Computed values

Compound  Space group  System  Theory  Remark  Result
wurtzite AlN  P63mc  Ca on Al's site next to Ti on Al's site, charge +1, spin 1/2, about C1 symmetry, nucleus: Al with 4 N at 1.86 to 1.94 Å, 1.94 Å from the atom with the most spin  DD-PBE0 on HSE06 geometries  the isotropic part lacks core polarization  ²⁷Al isotropic hyperfine coupling constant -21.0 MHz; ²⁷Al anisotropic hyperfine constant b (A∥ = a + 2b) 0.91 MHz
zinc-blende-phase Zn$_{0.67}$Mg$_{0.33}$O alloyed with Se on 8.33% of the anion sublattice  -  stress-free, one quasi-random Zn32Mg16O44Se4 cell  GGA-PBEsol  not checked against measurements  a 4.637 Å
wurtzite ZnO  P63mc  As on Zn's site, net spin 1 μB at charge +2 and 0 μB at charge +1  HISS  one charge is never the lowest (negative U); such values missed their lab check  vertical emission energy for radiative capture of an electron by the defect in charge state +2 0.14 eV; vertical optical ionization energy, electron to the conduction band, initial charge state +1 3.36 eV; vertical emission energy for radiative hole capture at charge state +1 0.10 eV; E$_{opt}$ (vertical), hole photoionization to the valence band from charge +2 3.32 eV
protonolysis reaction Nb(CH$_3$O)Cl$_4$(g) + CH$_3$OH(g) → Nb(CH$_3$O)$_2$Cl$_3$(g) + HCl(g)  -  -  PBE0-D3(BJ)//ωB97X-D3(BJ)  the same calculation in ωB97M-V missed its lab check on transition metals' reaction enthalpies  enthalpy of reaction at 298 K -24.5 kJ/mol
polar orthorhombic (Pca21) Hf0.75Zr0.25O2 with Ba on 6.25% of the cation sites and compensating vacancies on 3.12% of the O sites  -  stress-free, one quasi-random Hf23Zr7Ba2O62 cell, lowest unconstrained path found for polarization reversal in 32 formula units  r²SCAN  not checked against measurements  ferroelectric switching energy barrier 27.1 meV per formula unit
TiN(111), with a full layer of NH in the places of the next N  -  surface N atom (bonded to 3 Ti, and to Zr of the adsorbate; level with the adsorbate-free surface's top heavy atom) beside the adsorbed product of the step N-H* + ZrCl4 → N-ZrCl3* + HCl, coverage 1.08 per nm²  PBEsol ΔSCF on r2SCAN+rVV10 geometries  its lab check passed, but had no case like this; an idealized termination; the product may have lower forms  binding energy of the N 1s photoemission line (zero at the Fermi level, calibrated using one measured line) 396.23 eV; E$_B$(N 1s) − E$_B$(substrate N 1s) -1.21 eV
the product complex of the gas-phase silylation Hf(N(CH3)2)4 + Si2H6 → Hf(N(CH3)2)3(SiH3) + SiH3N(CH3)2  -  singlet  ωB97M-V//ωB97X-D3(BJ)  not checked against measurements  enthalpy relative to the separated reactants at 298 K -11.1 kJ/mol
hydroxylated monoclinic HfO2(-111), with 2.3 terminal OH and 2.3 bridging OH per nm²  -  reaction O-H* + O-Zr(OH)3* → (O)2Zr(OH)2* + H2O (condensation; following O-H* + ZrCl4 → O-ZrCl3* + HCl and then O-ZrCl3* + H2O → O-ZrCl2(OH)* + HCl and then O-ZrCl2(OH)* + H2O → O-ZrCl(OH)2* + HCl and then O-ZrCl(OH)2* + H2O → O-Zr(OH)3* + HCl; the grafted Zr is bonded to two O and one OH of the surface), 1.31 nm² cell  RPBE//r2SCAN+rVV10  not checked against measurements  activation energy 0.99 eV; barrier for the back reaction of the adsorbed products 0.12 eV; energetic span of the reaction path, desorption included (largest rise from any state to a later one) 1.68 eV
Ru(CO)5 adsorbed on Ru(0001) precovered with 7.5 CO per nm²  -  1.59 nm² cell  rev-vdW-DF2  this method missed its lab check on clean surfaces; a ligand is bound by another atom than usual; an adsorbed state may be short-lived; it may split as it lands  adsorption energy difference from the bare surface (positive if weaker) 0.96 eV
F/NiSi(010) (coverage 28.3 atoms nm⁻², clean starting surface, Pnma cell with b shortest)  -  1.13 nm² cell  r2SCAN+rVV10  a rebuilt layer, which a real surface needn't reach; the starting surface has a lower form  surface work function 6.36 eV; ΔΦ relative to the unmodified surface 1.58 eV
splitting of surface-bound ScI$_3$ into surface-bound ScI$_2$ and I on the Al/Sc-terminated (111) face of Al$_3$Sc already carrying 10.3 adsorbed scandium atoms per square nanometer  -  1.16 nm² cell  rev-vdW-DF2  this method missed its lab check on clean surfaces' barriers; the saddle has no imaginary mode on a rigid slab  transition-state energy referenced to the vapour-phase reactant -4.20 eV; change in transition-state energy from the clean surface, with both energies relative to the gas -1.30 eV
interstitial hydrogen near the interface between HfO$_2$ and Ge(001)  -  0.2 Å into the amorphous HfO2 from interface 1, the upper (001) face of Ge against HfO2, bonded to 1 O at charge +1, bonded to 1 O at charge -1, Fermi level at the VBM of Ge, against H2 molecules  HISS  one site in one model; includes a wider rearrangement of the stack; the H stays a proton, with its electrons on the stack's own atoms; not checked against measurements  formation energy (q = 0) -0.23 eV; formation energy (q = -1) 0.38 eV
SiO$_2$ layer on Si$_{0.75}$Ge$_{0.25}$(001) strained to match silicon in-plane  -  Si dangling bond (backed by two Si and one Ge, a centre of the Pb family) near the interface, 0.9 Å into the Si0.75Ge0.25 from interface 1, total charge 0, reaction: Si• + H2S → Si-SH + H  HSE06  one path at one site in one model; the bonds that change differ from those named; the released atom ends up bonded, not free; an end point may not be fully relaxed; not checked against measurements  forward activation energy 0.42 eV; energy of the transition state relative to the final state 0.84 eV; reaction energy, ΔE -0.42 eV
bilayer of α-In2Se3-type Al2Se3 (fourfold side down) sliding from AbBcA BcCaB to AbBcA CaAbC stacking  -  sites lettered from the bottom, anions in capitals  r2SCAN+rVV10  not checked against measurements; rough, as the gap is nearly or fully closed  Δ(V$_{vac}$,top − V$_{vac}$,bottom) -6.2 mV; 2D ferroelectric polarization (half the magnitude of the out-of-plane dipole change per area on switching) 0.028 pC/m; interlayer binding energy (in AbBcA BcCaB stacking) 15.35 meV/Å²; peak interlayer shear stress (out of AbBcA BcCaB stacking) 282 MPa
the reaction chd* → cyclo[CH2CHCHCHCHCH]* + H* on Pt(111)  -  chd: 1,3-cyclohexadiene  non-spin-polarized r2SCAN+rVV10//rev-vdW-DF2 in VASP  the same calculation in rev-vdW-DF2 missed its lab check; these minima needn't be the lowest  forward activation energy from the local minimum immediately preceding the transition state 0.601 eV; reverse activation barrier from the local minimum immediately after the transition state 0.978 eV
reaction Rh(cod)(Cp)* → Rh(cod)* + (Cp)* on Rh(111) precovered with 7.6 CO per nm²  -  1.57 nm² cell, cod: 1,5-cyclooctadiene  harmonic transition-state theory on optB88-vdW//rev-vdW-DF2  the same calculation in rev-vdW-DF2 missed its lab check on clean surfaces' barriers; the path may rise further; only an estimate, as no saddle converged; may be too fast, as any rise to the separated fragments isn't counted  log10(k$_f$/s⁻¹) at 200 °C 8.9; log10(k$_f$/s⁻¹) at 300 °C 9.5; log10(k$_f$/s⁻¹) at 400 °C 9.9
cubic RuTi  Pm$\bar{3}$m  dissolved Mg, rich limits set by the pure elements or spontaneous vacancies, ignoring other compounds  optB86b-vdW on r2SCAN geometries  the same calculation in r2SCAN missed its lab check; this route is in doubt  Ru-rich equilibrium activation enthalpy of diffusion via V_Ru, with its most stable site as the zero of energy 9.50 eV; Ti-rich equilibrium activation enthalpy of diffusion via V_Ru, with its most stable site as the zero of energy 5.13 eV
hexagonal GeO$_2$  -  $\mathrm{Al_{i}}$ diffusion, path: the lowest for long-range travel, charge +1  HSE06  not checked against measurements  lowest principal value of the elastic dipole difference, saddle point minus orientation-averaged ground state (positive = expansive) -11.5 eV; ΔP$_2$ (ΔP$_1$ ≤ ΔP$_2$ ≤ ΔP$_3$), principal values of the saddle-point elastic dipole minus the orientation-averaged ground-state dipole, positive = expansive -6.1 eV; ΔP$_{max}$, largest principal elastic dipole of the transition state after subtracting the orientation-averaged ground-state dipole (positive for dilatation of the crystal) -4.8 eV
a-SiO$_2$ with F at an areal density of 4.1 × 10¹⁴ cm⁻²  -  etch step (*O)SiF3 + HF(g) + HF(g) → *OH + HF(g) + SiF4(g) (HF breaking the last Si-O back bond, with a second HF as the proton's relay; once the site has reacted with 2 HF), at the Si that starts bonded to F at 1.56, F at 1.57, F at 1.57 and O at 1.60 Å, whose 1.60 Å bond breaks, 1.45 nm² cell  HSE06-D3(BJ)//r2SCAN+rVV10  not checked against measurements; one patch of a glass that a learned potential made; one site of one small amorphous model; the surface is metastable, as it has a lower form  combined adsorption energy E$_{ads}$ of both molecules in the pre-reaction complex (negative if favourable) -0.94 eV; E(separated products) − E(separated reactants) 0.03 eV; energy change on forming the adsorbed products from the separated reactants -0.46 eV; total desorption energy of the two gaseous products 0.49 eV
Si(100)-2×1 fully covered by Br-Si-Si-Br dimers  -  one impact of a neutral 5 eV Cl atom, incident along the normal, aimed at a point 0.1 Å from the highest Si atom, on a line that passes 0.77 Å from Br 2.1 Å above the top and 0.10 Å from Si at the top, slab at 0 K, depths below the host's highest atom, negative above it  r2SCAN molecular dynamics  one trajectory, not a mean  depth z of the projectile 78.4 fs into the simulation -3.74 Å; depth z of the projectile 98.9 fs into the simulation -3.99 Å; depth z of the projectile 119.8 fs into the simulation -4.29 Å; depth z of the projectile 140.8 fs into the simulation -4.60 Å; depth z of the projectile 182.8 fs into the simulation -5.22 Å; depth z of the projectile 203.8 fs into the simulation -5.51 Å
a bilayer of H-MoSeTe (Te-Mo-Se from the bottom) on H-MoSeTe (Se-Mo-Te from the bottom) in AbA BcB stacking  -  sites lettered from the bottom, anions in capitals  optB86b-vdW  not checked against measurements  valence-band maximum (VBM) vs. vacuum above the slab -5.663 eV; CBM energy referenced to the top-surface vacuum level -4.509 eV
abstraction RhCl(CO)$_2$(g) + GeH$_3$(g) → Rh(CO)$_2$(g) + GeH$_3$Cl(g)  -  -  ωB97X-D3(BJ)  -  length of the first reactant's rhodium–chlorine bond undergoing reaction 2.24 Å; Mayer bond order of the reacting Rh-Cl bond in the first reactant 0.84; Hirshfeld partial charge on the Rh atom of the first reactant 0.27 e
[Cu(C$_6$H$_{12}$NO$_4$)(H$_2$O)$_2$]⁺ dissolved in water  -  octahedral, doublet, ligand bound by 2 alcohol OH, 1 amine N and 1 carboxyl O, protonated at coordinated alcohol O ×2; ligand, in any protonation state: bicinate  ωB97M-V/SMD//B3LYP-D4 with 12 explicit outer waters  -  total IAO charge of the explicit outer hydration shell 0.20 e
monoclinic Ga$_2$O$_3$  -  Fe–Al defect pair ($\mathrm{Fe_{Ga}}$–$\mathrm{Al_{Ga}}$), charge +1, spin 2, on the Ga site with 6 O at a mean 2.00 Å and the Ga site with 6 O at a mean 2.00 Å, about C1 symmetry, nucleus: O with 1 Fe at 1.86 Å and 2 Ga at 1.88 to 1.89 Å, 1.86 Å from the atom with the most spin  r2SCAN on HSE06 geometries  the ground state is unsure  ¹⁷O C$_Q$ 6.29 MHz; Voronoi spin population of the atom 0.072 electrons